Computed values

In on Hg's site in β-HgS in F-43m (in the growth that favours it most) was studied in r2SCAN+rVV10 with HSE06 band edges (remark: Its formation energy is below zero at every Fermi level, so either the crystal takes up this defect in bulk, or a competing phase that would limit it isn't listed), where its formation energy E_f of the defect with charge +1 for a Fermi level at the top of the valence band equals -0.75 eV and its formation energy E_f of the defect with charge 0 for a Fermi level at the top of the valence band equals -0.36 eV.